Q: What does CCSD(T)//ωB97X-D3(BJ) give for the gas-phase dissociative ionization e⁻ + AlCl(NH2) → Al(NH2) + Cl⁺ + 2 e⁻ (remark: not checked against measurements)?
A: The thermochemical threshold energy at 0 K is 16.16 eV.

Task: estimate the r2SCAN-D4//ωB97X-D3(BJ) result for the gas-phase dissociative electron attachment e⁻ + TeCl(OMe) → Te(OMe) + Cl⁻ (remark: not checked against measurements).
Answer: thermochemical threshold energy at 0 K -0.81 eV